First-principles data

| Compound | Case | Method | Remark | Result |
|---|---|---|---|---|
| amorphous SiO₂ slab bearing 4.1 OH per square nanometer of surface | band of the twist of CH2 bonded to C and N (mixed with the rock of CH3 bonded to C; 3 modes per cell) at the reacting site before the step O-H* + O-Hf(NEtMe)3* → (O)2Hf(NEtMe)2* + HNEtMe (earlier: Hf(NEtMe)4 binds at O-H and loses NEtMe as HNEtMe), 1.5 nm² cell | r2SCAN+rVV10 | such values missed their lab check in r2SCAN+rVV10; one small patch, and a learned potential made the glass | harmonic wavenumber of the lowest mode in the band 1292 cm^-1; harmonic wavenumber of the highest mode in the band 1334 cm^-1 |
| (0001) face of beta-Si₃N₄ carrying 6.0 NH₂ sites and 6.0 NH sites per nm² | band of the rock of NH2 bonded to Si (4 modes per cell) at the reacting site before the step N-H* + SiMe3(NMe2) → N-SiMe2(NMe2)* + CH4, 1.5 nm² cell | r2SCAN+rVV10 | such values missed their lab check in r2SCAN+rVV10 | harmonic wavenumber of the lowest mode in the band 854 cm^-1; harmonic wavenumber of the highest mode in the band 895 cm^-1; harmonic wavenumber for polarization perpendicular to the surface 881 cm^-1; IR frequency in the harmonic approximation, with the E-field along the surface 872 cm^-1 |
| H-terminated Ge(100)-(2×1) (one H per dimer atom) | band of the rock of CH3 bonded to N (mixed with the N-C stretch of CH2 bonded to C and N; the higher in wavenumber of 2 such; 3 modes per cell) at the reacting site after the step Ge-H* + Hf(NEtMe)4 → Ge-Hf(NEtMe)3* + HNEtMe, 1.3 nm² cell | r2SCAN+rVV10 | the product may have lower forms | harmonic wavenumber of the lowest mode in the band 1240 cm^-1; harmonic wavenumber of the highest mode in the band 1266 cm^-1 |
| bare p(2x2) Si(100) slab with buckled Si–Si dimers | band of the N-C stretch of CH2 bonded to C and N (mixed with the N-C stretch of CH3 bonded to N; the higher in wavenumber of 2 such; 2 modes per cell) at the reacting site after the step Hf(NEtMe)4 → Hf(NEtMe)3* + NEtMe*, 1.2 nm² cell | r2SCAN+rVV10 | the product may have lower forms | harmonic wavenumber of the lowest mode in the band 1171 cm^-1; harmonic wavenumber of the highest mode in the band 1189 cm^-1; harmonic wavenumber for polarization perpendicular to the surface 1173 cm^-1; IR frequency in the harmonic approximation, with the E-field along the surface 1189 cm^-1 |